Computed values

- GaInTeS in #160: PBE+D3(BJ) (remark: doubtful: the cell and its end members may not have kept one structure) alloy formation enthalpy from the R3m parent compounds InGaS2 and InGaTe2 94.78 meV/atom